Calculated properties

PET-MAD-S 1.6 (machine-learned potential) run on δ-TiH2 in Fm-3m, +1.2% uniaxial strain along [111] finished: frequency of the lowest Γ-point optical mode (negative values denote imaginary frequencies) = 1116 cm-1
PBEsol run on HfZrSi2O8 in I-4, +2% uniaxial strain along [001], other dimensions held finished: m_e* = 6.50 m₀
PBE+D3 run on CdSnO2 in P4/nmm, on the lattice of ZnSnO2 finished: density of electronic states g(E) within roughly 0.2 eV on either side of the Fermi level = 0.175 states/eV per atom
r²SCAN run on Ag3Au3Sn2 in R-3m, #166 finished: density of electronic states g(E) within roughly 0.2 eV on either side of the Fermi level = 0.241 states/eV per atom
LDA run on CdSn3O4, sheet, +1% uniaxial strain in its plane, at right angles to a shortest lattice vector (remark: doubtful) finished: electron affinity = 2.55 eV
PBEsol run on KLaRu2O6 in Amm2, +3% biaxial strain in the (001) plane finished: strain energy = 22.74 meV atom⁻¹, mean in-plane stress σ_∥ (positive = tensile) = 9.929 GPa
PBE run on Ni2SnP in Pnma, #62 finished: volume per atom = 14.8 Å^3/atom
SevenNet-0+D3(BJ) (machine-learned potential) run on HgBe2S2Se in Imm2, #44 finished: E_form = -0.70 eV atom⁻¹
PBEsol run on RuNiSi2 in P2_1, #4 (remark: without LO-TO splitting) finished: highest optical phonon frequency at Γ = 440 cm-1
MACE-MPA-0 (machine-learned potential) run on Ni8GeSi7 in Pm, -2% biaxial strain in the (100) plane finished: volume per atom = 12.1 Å^3/atom
PET-MAD-S 1.6 (machine-learned potential) run on Hf4TiC2N3 in R3m, #160 finished: volume per atom = 11.6 Å^3/atom
PBEsol run on PbTi2SnO6 in P4/mmm, #123, 1.5 GPa finished: computed band gap = 1.17 eV